Formula & System & Functional & a-axis length [angstrom] & Lattice constant b [angstrom] & Lattice constant c [angstrom] & D$_{calc}$ [g cm⁻³] & Mean nearest-neighbour (NN) spacing [angstrom] & Minimum first-shell distance around Sc [angstrom] \\
\hline
monoclinic wolframite scandium orthoniobate & biaxially strained by +3% in the (001) plane & DFT-r2SCAN & 4.966 & 5.859 & 4.963 & 4.643 & 1.949 & 2.081 \\